Ca3Ga8 [Immm, No. 71] by r²SCAN, for the best-conducting or the mean polarisation -> lowest plasmon excitation energy (polarization-averaged or polarized along the best-conducting direction) 13.30 eV
CaMg2Au [Cmcm, No. 63] by r²SCAN, for the best-conducting or the mean polarisation (remark: above a zero of ε1 at 4.79 eV that is too damped to count) -> lowest plasmon excitation energy (polarization-averaged or polarized along the best-conducting direction) 9.17 eV
HfZrN2 [R-3m], wavelength: 633, thickness: 10 by PBEsol, for the best-conducting or the mean polarisation -> lowest plasmon excitation energy (polarization-averaged or polarized along the best-conducting direction) 3.19 eV
Y2C electride [R-3m] by r²SCAN, for the best-conducting or the mean polarisation (remark: above a zero of ε1 at 0.84 eV that is too damped to count) -> lowest plasmon excitation energy (polarization-averaged or polarized along the best-conducting direction) 8.43 eV
Th3HgC [Pm-3m], wavelength: 450, thickness: 10 by PBEsol, for the best-conducting or the mean polarisation -> lowest plasmon excitation energy (polarization-averaged or polarized along the best-conducting direction) 11.27 eV
La4Ac2B2N7 [C2/m], wavelength: 633, thickness: 10 by r²SCAN+rVV10, for the best-conducting or the mean polarisation -> lowest plasmon excitation energy (polarization-averaged or polarized along the best-conducting direction) 0.73 eV, interband onset energy (interband ε₂ = 1, best-conducting or average polarisation) 1.02 eV
SrNiP [P63/mmc], wavelength: 633, thickness: 10 by r²SCAN, for the best-conducting or the mean polarisation -> lowest plasmon excitation energy (polarization-averaged or polarized along the best-conducting direction) 14.36 eV
rutile-type TaO2 by r²SCAN+rVV10, for the best-conducting or the mean polarisation -> lowest plasmon excitation energy (polarization-averaged or polarized along the best-conducting direction) 3.45 eV
AcTe [P63/mmc, No. 194] by r²SCAN, for the best-conducting or the mean polarisation -> lowest plasmon excitation energy (polarization-averaged or polarized along the best-conducting direction) 11.24 eV
KNaCu5P3 [R3m, No. 160] by r²SCAN+rVV10, for the best-conducting or the mean polarisation -> lowest plasmon excitation energy (polarization-averaged or polarized along the best-conducting direction) 1.69 eV
ZrCl [P-3m1, No. 164] by r²SCAN+rVV10, for the best-conducting or the mean polarisation -> lowest plasmon excitation energy (polarization-averaged or polarized along the best-conducting direction) 6.62 eV
CaDyS2 [Fd-3m], wavelength: 555, thickness: 200 by PBEsol, for the best-conducting or the mean polarisation -> lowest plasmon excitation energy (polarization-averaged or polarized along the best-conducting direction) 2.07 eV
Na2Zr5Se8 [C2/m, No. 12] by r²SCAN, for the best-conducting or the mean polarisation -> lowest plasmon excitation energy (polarization-averaged or polarized along the best-conducting direction) 1.98 eV
Li2Mg6Si3 [Immm, No. 71] by r²SCAN, for the best-conducting or the mean polarisation -> lowest plasmon excitation energy (polarization-averaged or polarized along the best-conducting direction) 13.53 eV
K2TlTe6 [I4/mmm, No. 139] by r²SCAN+rVV10, for the best-conducting or the mean polarisation (remark: above a zero of ε1 at 4.10 eV that is too damped to count) -> lowest plasmon excitation energy (polarization-averaged or polarized along the best-conducting direction) 11.95 eV
Mg3Ag12Cd3Al2 [R3, No. 146] by r²SCAN, for the best-conducting or the mean polarisation -> lowest plasmon excitation energy (polarization-averaged or polarized along the best-conducting direction) 7.71 eV
Li2SbTe5 [P4/mmm, No. 123], wavelength: 800, thickness: 10 by PBEsol, for the best-conducting or the mean polarisation -> lowest plasmon excitation energy (polarization-averaged or polarized along the best-conducting direction) 3.55 eV
MgGa2 [P63/mmc] by r²SCAN, for the best-conducting or the mean polarisation -> lowest plasmon excitation energy (polarization-averaged or polarized along the best-conducting direction) 13.78 eV
Ca2InN [Cmcm, No. 63] by r²SCAN+rVV10, for the best-conducting or the mean polarisation -> lowest plasmon excitation energy (polarization-averaged or polarized along the best-conducting direction) 11.19 eV
Mg6RhAl2 [P-62m, No. 189] by r²SCAN, for the best-conducting or the mean polarisation -> lowest plasmon excitation energy (polarization-averaged or polarized along the best-conducting direction) 12.32 eV
Cu5Zn4Ga [P4/mmm, No. 123] by r²SCAN, for the best-conducting or the mean polarisation -> lowest plasmon excitation energy (polarization-averaged or polarized along the best-conducting direction) 13.80 eV
Hf2Re [I4/mmm, No. 139], wavelength: 800, thickness: 10 by PBEsol, for the best-conducting or the mean polarisation -> lowest plasmon excitation energy (polarization-averaged or polarized along the best-conducting direction) 21.12 eV
LiCa2Si3 [Fmmm, No. 69] by r²SCAN, for the best-conducting or the mean polarisation -> lowest plasmon excitation energy (polarization-averaged or polarized along the best-conducting direction) 13.67 eV
BaSi3 [P63/mmc, No. 194] by r²SCAN+rVV10, for the best-conducting or the mean polarisation -> lowest plasmon excitation energy (polarization-averaged or polarized along the best-conducting direction) 12.39 eV
BaTh2Sb4Te2 [I4/mmm] by r²SCAN+rVV10, for the best-conducting or the mean polarisation -> lowest plasmon excitation energy (polarization-averaged or polarized along the best-conducting direction) 13.84 eV
Th2SbTe [Fm-3m] by r²SCAN+rVV10, for the best-conducting or the mean polarisation -> lowest plasmon excitation energy (polarization-averaged or polarized along the best-conducting direction) 15.45 eV
RbScI3 [P63/mmc, No. 194] by r²SCAN+rVV10, for the best-conducting or the mean polarisation -> lowest plasmon excitation energy (polarization-averaged or polarized along the best-conducting direction) 1.35 eV
Na2CaHg [P4mm] by r²SCAN+rVV10, for the best-conducting or the mean polarisation -> lowest plasmon excitation energy (polarization-averaged or polarized along the best-conducting direction) 6.90 eV
In4Sn [P3m1, No. 156], wavelength: 633, thickness: 10 by PBEsol, for the best-conducting or the mean polarisation -> lowest plasmon excitation energy (polarization-averaged or polarized along the best-conducting direction) 11.27 eV
SrNiCuSi [R3m, No. 160], wavelength: 633, thickness: 10 by PBEsol, for the best-conducting or the mean polarisation -> lowest plasmon excitation energy (polarization-averaged or polarized along the best-conducting direction) 12.85 eV
LiBi2 [I4/mmm] by r²SCAN, for the best-conducting or the mean polarisation -> lowest plasmon excitation energy (polarization-averaged or polarized along the best-conducting direction) 4.69 eV
TlTaSe2 [P63/mmc], wavelength: 633, thickness: 200 by PBEsol, for the best-conducting or the mean polarisation (remark: above a zero of ε1 at 1.38 eV that is too damped to count) -> lowest plasmon excitation energy (polarization-averaged or polarized along the best-conducting direction) 18.60 eV